MS-PBEl run on UTcC2 in Pnma, (001) face, film thickness 11.0 Å finished: electronic DOS in a window of about ±0.2 eV centered on the Fermi energy = 1.405 states/eV per atom
DFT (PBEsol) run on MgCd2Zn2S5 in Cm finished: lowest optical phonon frequency at Γ (imaginary shown as negative) = 49.73 1/cm